Calculated properties

PET-OMat-S (machine-learned potential) run on TiNi3AlGa (Pmm2) (remark: doubtful; without LO-TO splitting) finished: highest optical phonon frequency at Γ = 307 1/cm
DFT (r2SCAN) run on cubic In₂Si (Fm-3m, no. 225) (remark: without LO-TO splitting) finished: highest optical phonon frequency at Γ = 170 1/cm
HSE12 run on monoclinic La₄SbAs₂Te (P2/m, no. 10) (remark: without LO-TO splitting) finished: highest optical phonon frequency at Γ = 168 1/cm
PET-OMat-S (machine-learned potential) run on orthorhombic Y₃Ni₄As₄ (Immm, no. 71) (remark: without LO-TO splitting) finished: highest optical phonon frequency at Γ = 327 1/cm